Computed values

1. monoclinic ZrO2, N in an interstitial position, net spin 0 μB at charge +3 and 1 μB at charge +2: HISS offset ΔQ of the potential energy curve minima for charge states +3 and +2 2.09 amu^½ Å, maximum displacement of any atom between the q = +3 and q = +2 geometries 0.14 angstrom
2. 4H-SiC (No. 186), Mg atom occupying a Si lattice site adjacent to O in an interstitial position, 4H polytype, charge +1, spin 1/2, on the quasi-cubic site of Si, about C1 symmetry, nucleus: C with 3 Si at 1.82 to 1.83 Å and 1 Mg at 2.02 Å, 3.52 Å from the atom with the most spin: HSE06 smallest-magnitude principal value of the ¹³C hyperfine tensor -0.01 MHz, intermediate-magnitude principal value of the ¹³C hyperfine tensor -0.16 MHz, largest-magnitude principal component of the carbon-13 HFC tensor 24.8 MHz, core-polarization contribution to the ¹³C isotropic hyperfine coupling constant -9.38 MHz
3. a 6-layer stack of WS2 in AbA BcB CaC BcB CaC BcB stacking, sites lettered from the bottom, anions in capitals: rev-vdW-DF2 (remark: not checked against measurements) in-plane lattice constant held at the single-layer value 3.170 angstrom, potential step ΔV (upper minus lower vacuum) -61.0 mV, P_2D (out of plane, positive upward) -0.540 pC/m
4. HfZrO4 (Pc), Al on Zr's site next to W on Hf's site, polar orthorhombic phase, Hf and Zr in alternate (001) planes, charge -2, spin 3/2, about C1 symmetry, nucleus: Al with 6 O at 1.87 to 2.08 Å, part of the defect, 3.62 Å from the atom with the most spin: HSE06 ²⁷Al C_Q -3.76 MHz, η 0.68, N↑ − N↓ in the atom's Voronoi cell 0.010 electrons, N_s↑ − N_s↓ in the atom's PAW sphere 0.004 electrons, p-orbital spin population in the atom's PAW sphere 0.004 electrons, N_d↑ − N_d↓ in the atom's PAW sphere 0.001 electrons
5. beta-Ga2O3 (No. 12), Al atom occupying a Ga lattice site adjacent to a Fe atom occupying a Ga lattice site, charge +1, spin 2, on the Ga site with 6 O at a mean 2.00 Å and the Ga site with 6 O at a mean 2.00 Å, about C1 symmetry, nucleus: Al with 6 O at 1.87 to 1.99 Å, part of the defect, 3.07 Å from the atom with the most spin: r²SCAN on HSE06 geometries (remark: the ground state is unsure; the isotropic part lacks core polarization) a_iso(²⁷Al) 1.54 MHz, ²⁷Al dipolar hyperfine coupling b (A_∥ = a_iso + 2b) 0.77 MHz
6. single hydrogen atom at an oxygen vacancy site in amorphous Al-Sn-Zn oxide, cation ratio Al:Sn:Zn = 1:2:4: HSE06 (remark: a learned potential made the glass; not checked against measurements; leaves out levels buried in the valence band; some of its traps are shallow in r2SCAN, and may ionise in a larger cell) σ of the occupied KS defect level over sites, charge -1 0.23 eV
7. α-cristobalite SiO2(101) surface with 4.9 single silanol groups per nm², band of the rock of CH3 bonded to N (mixed with the antisymmetric N-C stretch of CH3 bonded to N; the lower in wavenumber of 2 such; 9 modes per cell) at the reacting site after the step Hf-O-H* + Zr(NMe2)4 → Hf-O-Zr(NMe2)3* + HNMe2 (earlier: HfCl4 binds at O-H and loses Cl as HCl, then H2O replaces the grafted group's Cl with OH, releasing HCl (three times)), 1.6 nm² cell: r²SCAN+rVV10 (remark: not checked against measurements; the product may have lower forms) I_IR per cell (E ⊥ surface) 17 km/mol
8. bare (100)-oriented germanium surface with asymmetric dimers in a primitive (2×2) pattern, C atom (bonded to 2 F and C, and to Ge of the surface; C-F 1.36 to 1.37 Å, C-C 1.50 Å, C-surface Ge 2.03 Å) of intact adsorbed hexafluorobutadiene, coverage 0.78 per nm²: HSE06 ΔSCF on r²SCAN+rVV10 geometries (remark: not checked against measurements) C 1s core-level shift (CLS) from the line of C with bonds to 2 F and to C in gas-phase C4F6 -2.67 eV
9. the aqueous equilibrium [Ca(C2H4NO2)(H2O)5]⁺ + H2O ⇌ [Ca(C2H4NO2)(OH)(H2O)5] + H⁺, ligand, in any protonation state: glycinate: r²SCAN-D4/SMD//B3LYP-D4 with 12 explicit outer waters (remark: the same calculation in ωB97M-V/SMD missed its lab check; the method's mean absolute error on like measurements is 2.6 log units) pKa value at 25 °C 9.6
10. B–F bond cleavage in adsorbed BF on Ir(100), leaving B* and F*: harmonic transition-state theory on rev-vdW-DF2 (remark: this method missed its lab check on barriers) lg(k_fwd/s⁻¹) at 200 °C -7.8, lg(k_fwd/s⁻¹) at 300 °C -4.2, lg(k_fwd/s⁻¹) at 400 °C -1.7, common logarithm of the rate constant of the back reaction in s⁻¹ per site, at 300 °C and unit coverages 6.6
11. added Sb atom in a-TiB2, relaxed from the largest voids, mean over sites: RPBE on r²SCAN geometries (remark: the same calculation in r2SCAN missed its lab check; a learned potential made the glass; an estimate, as the glass settled further at some sites; the glass settled further at some sites; other atoms move most in some hops; single hops understate the barrier to diffusion) saddle-point energy of the lowest-barrier hop relative to bulk Sb 5.04 eV
12. MgO(100) at zero adsorbate coverage, ligand transfer O* + TaF5 → O-TaF4* + F*, which hands F to a top Mg atom (originally bonded to 5 O), 1.41 nm² cell: r²SCAN+rVV10 (remark: the saddle may be that of another motion) ΔZPE of activation from the adsorbed state -0.02 eV, ΔZPE of the transition state relative to the separated reactants 0.02 eV
13. cubic CoSi2 (No. 225), randomly distributed Al_Si substitutional defects, 2.9 per 100 lattice sites, or 4% of the Si sites: PBEsol typical spacing from one aluminum atom to the closest other aluminum atom 4.14 angstrom, typical separation of Al from its nearest Co neighbour 2.37 angstrom, typical separation of Al from its nearest Si neighbour 2.65 angstrom, typical spacing from one cobalt atom to the closest other cobalt atom 3.72 angstrom, typical separation of Co from its nearest Si neighbour 2.30 angstrom, typical spacing from one silicon atom to the closest other silicon atom 2.65 angstrom
14. dissociation of adsorbed AlH3Cl into AlH2Cl* and H* on Al-terminated Ni2Al3(10-11): RPBE//rev-vdW-DF2 (remark: this method puts whole depositions too far uphill) reaction energy at infinite separation of the adsorbed species -0.02 eV
15. gaseous GaMe(SMe), name: (methanethiolato)(methyl)gallium: binary-encounter-Bethe (BEB) theory on G0W0 levels//ωB97X-D3(BJ) (remark: not checked against measurements) electron-impact total ionization cross section (TICS) at 8 eV 0.0761 Å², electron-impact total ionization cross section (TICS) at 10 eV 0.604 Å², electron-impact total ionization cross section (TICS) at 12 eV 1.59 Å², electron-impact total ionization cross section (TICS) at 15 eV 3.32 Å², electron-impact total ionization cross section (TICS) at 20 eV 6.62 Å², electron-impact total ionization cross section (TICS) at 30 eV 10.8 Å²
16. monolayer h-BN, reaction ZnEt2 → ZnEt* + Et* (dissociative adsorption), 1.35 nm² cell: r²SCAN+rVV10 ΔZPE (adsorbed reactants → transition state) -0.02 eV, ΔZPE (separated reactants → transition state) 0.00 eV, ZPE contribution to the adsorption energy of the intact reactant 0.02 eV, ZPE contribution to the product energy relative to the separated reactants 0.03 eV